DFT results

Ti self-diffusion along the (11-21)[1-100] symmetric tilt grain boundary in hcp Ti / DFT (PBEsol) (remark: the same calculation in r2SCAN missed its lab check; not relaxed in its magnetic state; may depend on the cell's width) / activation energy in the easiest direction minus the bulk value -0.89 eV
Rh self-diffusion along the coincidence interface of Rh(111) with Ti(0001), matched at 16:13 surface cells, rotated by 13.9°, Ti strained by 1.6% and 1.6% / DFT (r2SCAN) (remark: this method missed its lab check; an idealized interface; metastable, as the host can rebuild around the defect; the defect probably lies lower away from the interface; a lower path may exist) / activation energy in the easiest direction minus the bulk value -0.62 eV
Ir self-diffusion along the coherent interface of Ir(111) with Ru(0001), matched at 1:1 surface cells, rotated by 0°, Ru strained by 0.5% and 0.5% / DFT (r2SCAN) (remark: this method missed its lab check; an idealized interface; metastable, as the host can rebuild around the defect) / activation energy in the easiest direction minus the bulk value -0.04 eV
Cu self-diffusion along the Σ13 (510)[001] symmetric tilt grain boundary in fcc Cu / DFT (PBEsol) (remark: the same calculation in r2SCAN missed its lab check; may depend on the cell's width) / activation energy in the easiest direction minus the bulk value -1.66 eV
O diffusion along the coincidence interface of Mo(110) with Ta-terminated WC-type TaN(0001), matched at 15:14 surface cells, rotated by 0.4°, TaN strained by 1.4% and -0.7% / DFT (r2SCAN) (remark: this method missed its lab check; an idealized interface; the saddle lies below the minimum in this method, so it's no true barrier) / activation energy in the easiest direction minus the bulk value 1.78 eV / activation energy of the triple product sδD_gb minus that of bulk diffusion (easiest direction) -0.84 eV
grain boundary diffusion of Cr along the Σ5 (310)[001] symmetric tilt grain boundary in fcc Au / DFT (PBEsol) (remark: the same calculation in r2SCAN missed its lab check; may depend on the cell's width; metastable, as the host can rebuild around the defect) / activation energy in the easiest direction minus the bulk value -0.56 eV / activation energy of the triple product sδD_gb minus that of bulk diffusion (easiest direction) -0.57 eV
boundary diffusion of Cu in hcp Ru along the (10-12)[1-210] symmetric tilt boundary / DFT (PBEsol) (remark: the same calculation in r2SCAN missed its lab check; may depend on the cell's width) / activation energy in the easiest direction minus the bulk value -1.07 eV / activation energy of the triple product sδD_gb minus that of bulk diffusion (easiest direction) -1.68 eV
S migration along the Σ9 (221)[1-10] symmetrical tilt grain boundary in fcc Ag / DFT (r2SCAN) (remark: this method missed its lab check; may depend on the cell's width) / activation energy in the easiest direction minus the bulk value -0.60 eV / activation energy of the triple product sδD_gb minus that of bulk diffusion (easiest direction) -0.99 eV